Computed values

At the LDA level, Zr3Cu2Zn intermetallic in Fd-3m (at 6 GPa) shows a density of states within about 0.4 eV of the Fermi level of 0.947 states/eV per atom.

According to GGA-PBEsol, Hf4Ti3N7 (hafnium titanium nitride) in R-3m (uniaxial strain ∥ [0001]: +1.5%) has a density of states within about 0.4 eV of the Fermi level of 0.348 states/eV per atom, an energy relative to the unstrained cell of 2.714 meV/atom and a uniaxial stress, positive in tension of 5.390 GPa.

At the LDA level, ordered Hf0.5Ti0.5NbO4 in Cmm2 (+3% axial strain along [001] at fixed cross-section) (remark: doubtful) shows a density of states within about 0.4 eV of the Fermi level of 0.577 states/eV per atom.

According to PBE+D3(BJ), ordered Hf0.25Zr0.25Ti0.5Se2 in P2/m has a density of states within about 0.4 eV of the Fermi level of 0.253 states/eV per atom.

According to GGA-PBE, MgCo2 intermetallic in P6_3/mmc (AFM stacking of FM (11-20) layers) has a density of states within about 0.4 eV of the Fermi level of 1.334 states/eV per atom and a largest spin moment on one atom of 0.000 μB.

At the GGA-PBEsol level, CaPb2 intermetallic in P6_3/mmc shows a density of states within about 0.4 eV of the Fermi level of 0.458 states/eV per atom and a highest zone-centre vibration of the computed cell of 183.0 cm⁻¹.

At the GGA-PBE level, Au5Ag6Sn3 intermetallic in P3m1 shows a density of states within about 0.4 eV of the Fermi level of 0.349 states/eV per atom.

At the r2SCAN+D3(BJ) level, Ge11Sn3 in Cm shows a density of states within about 0.4 eV of the Fermi level of 0.034 states/eV per atom.

At the optB88-vdW level, Ti3Ta3Al2C4 (titanium tantalum aluminum carbide) in P-3m1 (biaxially strained by +1.6% in the (11-20) plane) shows a density of states within about 0.4 eV of the Fermi level of 0.305 states/eV per atom.

According to GGA-PBE, WFeCo2P2 in Pmc21 (-3% biaxial strain in the (001) plane) has a density of states within about 0.4 eV of the Fermi level of 0.704 states/eV per atom, a spin polarisation near the Fermi level of -11.00 %, a largest spin moment on one atom of 1.974 μB and a mean in-plane stress, positive in tension of -12.08 GPa.

According to AM05, MgCoO2 (magnesium cobalt oxide) in Pmmm (remark: doubtful) has a density of states within about 0.4 eV of the Fermi level of 0.744 states/eV per atom.

At the GGA-PBEsol level, Ta5NbN6 (tantalum niobium nitride) in R3 (at 9 GPa) shows a density of states within about 0.4 eV of the Fermi level of 0.244 states/eV per atom.

According to BLYP, NbReS4 (niobium rhenium sulfide) in P-3m1 has a density of states within about 0.4 eV of the Fermi level of 0.700 states/eV per atom.

At the GGA-PBE level, Hf3NbFe8 intermetallic in P3m1 (FM) shows a density of states within about 0.4 eV of the Fermi level of 0.963 states/eV per atom, a spin polarisation near the Fermi level of -6.10 % and a largest spin moment on one atom of 1.936 μB.

According to GGA-PBEsol, Mo6InSe8 Chevrel phase (biaxially strained by +1% in the (0001) plane) has a density of states within about 0.4 eV of the Fermi level of 0.556 states/eV per atom, an energy relative to the unstrained cell of 1.048 meV/atom and a mean in-plane stress, positive in tension of 0.882 GPa.

According to LDA, Sb10Te3 in R-3m has a density of states within about 0.4 eV of the Fermi level of 0.208 states/eV per atom.

At the r²SCAN level, Ta3Ru8Al intermetallic in R3m shows a density of states within about 0.4 eV of the Fermi level of 1.051 states/eV per atom.

According to r2SCAN+rVV10, TiMo2WS8 in P3m1 has a density of states within about 0.4 eV of the Fermi level of 0.117 states/eV per atom.

According to GGA-PBEsol, Na9Ga4 in Cmcm (-1.5% biaxial strain in the (001) plane) (remark: doubtful) has a density of states within about 0.4 eV of the Fermi level of 0.432 states/eV per atom.

According to GGA-PBEsol, Ti5Nb2NiSi8 (titanium niobium nickel silicide) in Pm (+2% (001) biaxial strain, out-of-plane dimension fixed) has a density of states within about 0.4 eV of the Fermi level of 0.508 states/eV per atom, an energy relative to the unstrained cell of 12.79 meV/atom and a mean in-plane stress, positive in tension of 6.858 GPa.

According to r²SCAN, Si8C7Ge in P3m1 (at 1 GPa) has a density of states within about 0.4 eV of the Fermi level of 0.095 states/eV per atom.

At the r²SCAN level, WMo3N4 in P3m1 shows a density of states within about 0.4 eV of the Fermi level of 0.353 states/eV per atom.

At the LDA level, Sb4NI in P3m1 (keeping the As4NI lattice) (remark: doubtful) shows a density of states within about 0.4 eV of the Fermi level of 0.415 states/eV per atom.

At the GGA-PBEsol level, LiSr3IrO6 (lithium strontium iridium oxide) in R-3c (+1% (0001) biaxial strain, out-of-plane dimension fixed) shows a density of states within about 0.4 eV of the Fermi level of 0.401 states/eV per atom, a spin polarisation near the Fermi level of -48.52 %, a largest spin moment on one atom of 1.074 μB, an energy relative to the unstrained cell of 1.914 meV/atom and a mean in-plane stress, positive in tension of 2.594 GPa.